* Cu5AgCo (R3m, No. 160): PBEsol magnetic moment 0.23 μB/atom
* NiCo (Pnma, No. 62): PBEsol magnetic moment 1.18 μB/atom; vs experimental value: Co0.5Ni0.5 (alloy, fcc, Fm-3m): saturation moment per atom = 1.173 μB (298 K)